Computed values

We ran WC on a niobium-on-aluminum substitution in cubic AlV₃ (Pm3̄n, #223) (with 25% niobium) and found that its N(E) within ~0.4 eV of E_F is 1.304 states/eV per atom.
When hexagonal Sn₄Hf₅ (P6₃/mcm, #193) is calculated with r2SCAN+SOC, the N(E) within ~0.4 eV of E_F is 0.495 states/eV per atom.